Calculated properties

crystal & system & method & remark & result \\
\hline
HfCp(NMe2)3 adsorbed on bare Ir(111) & coverage 0.98 per nm², intact & r2SCAN+rVV10 & - & net atoms-in-molecules (Bader) charge on the adsorbate 0.37 e; change in work function on adsorption (ΔΦ) -2.30 eV \\
TaCl5 adsorbed on TiN(111), with a full layer of NH in the places of the next N & coverage 1.08 per nm², intact & r2SCAN+rVV10 & an idealized termination & net atoms-in-molecules (Bader) charge on the adsorbate -0.47 e; change in work function on adsorption (ΔΦ) 1.45 eV \\
SiF3 on Si-precovered Mo(110) (14.3 Si/nm²) & surface cell area 1.12 nm² & rev-vdW-DF2 & - & net QTAIM charge on the adsorbate -0.18 e; ΔΦ_ads 0.33 eV; harmonic ν_max of the adsorbate 903 1/cm \\
Mo(NMe2)4 adsorbed on Co(0001), with a full layer of H in fcc hollows & undissociated, 1.19 molecules/nm² & r2SCAN+rVV10 & - & net atoms-in-molecules (Bader) charge on the adsorbate 0.38 e; change in work function on adsorption (ΔΦ) -2.30 eV; magnitude of the net Hirshfeld spin moment on the adsorbate 0.45 Bohr magnetons \\
adsorbed cyclo[C(C(C)2)CHCHC(CH2)CHCH] on the Ru(0001) surface & - & rev-vdW-DF2 & - & net QTAIM charge on the adsorbate -1.38 e; ΔWF on adsorption, 1.59 nm² per adsorbate -0.61 eV; harmonic ν_max of the adsorbate 3078 1/cm \\
atomic F adsorbed on α-cristobalite SiO2(101) with 4.9 NH2 per nm² & coverage 0.61 per nm² & r2SCAN+rVV10 & the surface is metastable, as it has a lower form; at best metastable, as a reacted form is lower in r2SCAN+rVV10 & net atoms-in-molecules (Bader) charge on the adsorbate -0.87 e; VL shift upon adsorption 0.06 eV; magnitude of the net Hirshfeld spin moment on the adsorbate 0.01 Bohr magnetons \\
BuPO3H2 adsorbed on hydroxylated α-Al2O3(0001), with 15.3 bridging OH per nm² & undissociated, 0.73 molecules/nm² & r2SCAN+rVV10 & - & net atoms-in-molecules (Bader) charge on the adsorbate -0.09 e; VL shift upon adsorption 0.21 eV \\
cyclo-CCCHCHCHCH adsorbed on Rh(211) & - & rev-vdW-DF2 & - & net QTAIM charge on the adsorbate -0.44 e; ΔWF on adsorption, 1.07 nm² per adsorbate -0.63 eV; harmonic ν_max of the adsorbate 3080 1/cm \\
HCl on As-dimer-terminated GaAs(100)-(2×2) with an H coverage of one per dimer & undissociated, 0.78 molecules/nm² & r2SCAN+rVV10 & - & net atoms-in-molecules (Bader) charge on the adsorbate -0.07 e; VL shift upon adsorption 0.11 eV \\
iPrOH adsorbed on amorphous HfO2 with 6.7 OH per nm² & undissociated, 0.84 molecules/nm² & r2SCAN+rVV10 & one small patch, and a learned potential made the glass & net atoms-in-molecules (Bader) charge on the adsorbate 0.01 e; VL shift upon adsorption -0.17 eV \\
SiFI2/t-MoSi2(112) (Si-terminated) & - & rev-vdW-DF2 & - & net QTAIM charge on the adsorbate -0.34 e; ΔWF on adsorption, 1.24 nm² per adsorbate -0.08 eV; harmonic ν_max of the adsorbate 789 1/cm \\
N2 on β-Si3N4(0001) with 6.0 F and 6.0 NH per nm² & undissociated, 0.67 molecules/nm² & r2SCAN+rVV10 & - & net atoms-in-molecules (Bader) charge on the adsorbate 0.01 e; VL shift upon adsorption -0.02 eV \\